We ran DFT (r2SCAN) on BeO (space group I4/m) (+3% biaxial strain in the (001) plane) and found that its E(ε) − E(0) is 16.30 meV/atom and its mean in-plane stress σ_∥ (positive = tensile) is 10.75 GPa.